{"formula": "Cs2RbBr3", "sg": "I4/mmm, #139", "xc": "DFT (PBE)", "remark": "doubtful", "reciprocal of the direction-averaged inverse hole effective mass [mₑ]": 1.720}
{"formula": "Sc2InGaO6", "sg": "Cm, #8", "case": "[010] axis strained uniaxially by -0.75%", "xc": "DFT (PBE)", "V/N [Å³/atom]": 12.3}